Computed values

r2SCAN+rVV10//rev-vdW-DF2 predicts that the SiH$_{4}$ adsorbate on a tetragonal MoSi$_{2}$(112) slab with Si termination and a pre-existing Mo adlayer of 19.4 atoms nm⁻² (cell cross-section 1.24 nm^2) (remark: the same calculation in rev-vdW-DF2 missed its lab check on clean surfaces; the surface itself rearranges; it may split as it lands; it binds differently on the clean surface) has an adsorption energy relative to that on the clean surface (positive = destabilized) of -2.58 eV.
transition-state theory on optB88-vdW//r2SCAN+rVV10 (no better than guessing on published processes) predicts that the initial uptake of bis(ethylcyclopentadienyl)ruthenium after the inhibitor hexafluoroacetylacetone (enol) (100 Pa; a full layer wherever it stays) on bare Ru(0001) versus methylated amorphous SiO2 (a model of SiOCH), with 2.8 Si-CH3 and 1.4 OH per nm² (precursor at 10 Pa) (remark: r2SCAN+rVV10 missed its lab check on sticking probabilities; first steps on ideal surfaces, not a film's selectivity; one patch of a glass that a learned potential made; the limits are for a further step that takes 1 s or no time; the slab may have a lower form; this approach missed its lab check on selectivity; uptake on Ru(0001) is rough; uptake on SiOCH may be too high) has a lower bound on the base-10 logarithm of the uptake rate on Ru(0001) relative to SiOCH at 150 °C of 10.4 and an upper estimate of log10 of the uptake rate on Ru(0001) relative to SiOCH at 150 °C of 14.1.
PBEsol + Landauer transport predicts that the C49 ZrSi2(001) / 4 atomic planes of hcp Ru(0001) / C49 ZrSi2(001) junction (listed from the bottom up, matched at 4:17:4 surface cells, strained by up to 2.5%, each crystal's close-packed rows turned from the last one's by 10° then 10°) (remark: the same calculation in r2SCAN missed its lab check on sharp joins of pure metals; an idealized interface; may not be converged) has an area-specific resistance of 5.43 fΩ m², a ⟨R⟩, average electron reflection probability of 67.2 % and a Landauer–Büttiker conductance per unit area of 0.1238 ×10¹⁵ S/m².
ωB97M-V//ωB97X-D3(BJ) gives dissociative electron attachment to gas-phase TaF$_{5}$(THF) yielding F⁻ and TaF$_{4}$(THF) (thf: tetrahydrofuran) (remark: not checked against measurements) a 0 K thermochemical threshold energy of 2.99 eV.
PBEsol at r2SCAN's lattice gives a complex of an Al substitutional on Zn and a native O interstitial (Al$_{Zn}$–O$_{i}$) in indium gallium zinc oxide InGaZnO$_{4}$ [P2/m, no. 10] (Ga and Zn ordered in rows, charge +1, C1 symmetry, local vibrational mode: the 2nd highest of 4, an asymmetric Ga-O-Al stretch) (remark: its lab check passed, but had no case like this; may lie within the host's longitudinal optical band) a harmonic frequency of 711 cm-1.
HSE06 predicts that the strontium niobium oxide SrNb$_{4}$O$_{6}$ [P4/mmm, no. 123] (after r2SCAN structural relaxation) has a Sharvin conductance per unit area through the (001) plane of 0.0327 ×10¹⁵ S/m², a Sharvin conductance per unit area through the (100) plane of 0.331 ×10¹⁵ S/m², a Sharvin conductance per unit area through the (110) plane of 0.328 ×10¹⁵ S/m², a Sharvin conductance per unit area through the (101) plane of 0.321 ×10¹⁵ S/m² and a Sharvin conductance per unit area through the (111) plane of 0.323 ×10¹⁵ S/m².
HSE06 on r2SCAN geometries predicts that an O atom (bonded to 4 In; 3.58 Å from the defect) at interstitial H (charge -1; as H on metal; nearest metals In at 1.9 Å, In at 2.0 Å, In at 2.9 Å, In at 3.1 Å and In at 3.1 Å) in non-crystalline In$_{2}$O$_{3}$ (remark: such values missed their lab check; a learned potential made the glass; usually not the lowest form at this charge) has a C_Q (e²qQ/h) of ¹⁷O of 2.90 MHz.
HSE06 on r2SCAN geometries predicts that a Zn atom (bonded to 5 O; 3.09 Å from the defect) at an O vacancy holding one H (charge +1; as H on metal; the missing O was bonded to 3 Ga; nearest metals Ga at 1.7 Å, Ga at 2.0 Å, Ga at 2.7 Å, Zn at 3.2 Å and Zn at 3.2 Å) in amorphous gallium-zinc oxide (1:1 Ga:Zn) (remark: such values missed their lab check; a learned potential made the glass) has a nuclear quadrupole coupling constant C_Q of ⁶⁷Zn of 13.5 MHz.
HSE06 on r2SCAN+rVV10 geometries predicts that polar orthorhombic (Pca21) HfO2 with Si on 6.25% of the cation sites (clamped to the polar phase's (111) plane at +1% biaxial strain, in its own lowest orientation, one quasi-random Hf30Si2O64 cell) (remark: not checked against measurements) has a film energy relative to the polar orthorhombic phase (Pca2_1) film of 0.0 meV per formula unit.
rev-vdW-DF2//r2SCAN+rVV10 gives the etch step (*O)Si(OH)3 + H2O(g) + NH3(g) → *OH + NH3(g) + Si(OH)4(g) (H2O breaking the last Si-O back bond, with NH3 as the proton's relay; once the site has reacted with 1 H2O) on α-quartz SiO$_{2}$(0001) with a silanol number of 9.7 OH/nm² (all geminal) (supercell cross-section 1.44 nm²) (remark: r2SCAN+rVV10 missed its lab check on barriers; other bonds change too) a backward activation energy E$_{a}$,b (adsorbed products as reference) of 0.50 eV and an effective activation energy E$_{a}$,eff (largest rise from any state to any subsequent state, desorption included) of 2.05 eV.
rev-vdW-DF2 gives atomic Cl adsorbed on Mo(110) (remark: this method missed its lab check) an E$_{ad}$ (negative = bound) of -4.42 eV and an energy of formation from HCl(g) and H$_{2}$(g) of -2.14 eV.
LC-ωPBE-D3(BJ)/SMD//B3LYP-D4 gives the aqueous cleavage of the Si-Br bond of Si(SiH3)3-Br (a cluster model of silicon after a halogen's etch) by water (helped by F⁻) (3 extra explicit H2O, [etchant] = 1 M, associative pathway) (remark: this method missed its lab check; the change with temperature is unreliable; rough, as its top isn't a saddle) a log10 of the per-bond transition state theory rate in s⁻¹ at 80 °C in 1 M etchant of 6.9.
scalar-relativistic r2SCAN predicts that an isolated pair of neutral Tc and Cs atoms (lowest electronic state found, classical scattering by the repulsive part of the potential, Cs striking Tc at rest, by laboratory energy) (remark: not checked against measurements) has a nuclear stopping cross-section ε$_{n}$ at an incident energy of 236 eV of 635 eV Å², a nuclear stopping cross-section ε$_{n}$ at an incident energy of 707 eV of 1230 eV Å², a nuclear stopping cross-section ε$_{n}$ at an incident energy of 2357 eV of 2270 eV Å² and a nuclear stopping cross-section ε$_{n}$ at an incident energy of 7072 eV of 3690 eV Å².
r2SCAN+rVV10 predicts that an O atom (in CHO; bonded to C, and to Ir of the surface) of reacted HCHO (split into CHO (on Ir) and H (on Ir)) on bare (111)-oriented iridium surface (areal coverage of 0.98 per square nanometer) (remark: other products may be lower) has an O-C bond distance of 1.25 angstrom, an O–Ir(surf) bond length of 2.14 angstrom and a height above the topmost non-hydrogen atom of the adsorbate-free surface of 2.1 angstrom.
PW6B95-D3(BJ)//ωB97X-D3(BJ) predicts that the reactant complex (RC) of the protolysis MoCl$_{5}$(g) + CH$_{3}$OH(g) → Mo(CH$_{3}$O)Cl$_{4}$(g) + HCl(g) (doublet spin state) (remark: not checked against measurements) has a 298 K enthalpy referenced to the isolated reactants of -66.4 kJ mol⁻¹.
HSE06 predicts that Al on Ga's site next to a vacancy of Ga in wurtzite GaN [P63mc] (charge 0, spin 3/2, about Cs symmetry, nucleus: N with 3 Ga at 1.91 to 1.92 Å, 3.49 Å from the atom with the most spin) has a ¹⁴N Fermi contact hyperfine constant of 12.7 MHz, a ¹⁴N dipolar HFCC A$_{dip}$ (A∥ = A$_{iso}$ + 2A_dip) of 10.6 MHz, a ¹⁴N quadrupole coupling constant e²qQ/h of 3.06 MHz, a η$_{Q}$ of 0.06, a net spin within the atom's Voronoi cell of 0.683 electrons and a l = 0 projected spin population in the atom's PAW sphere of 0.022 electrons.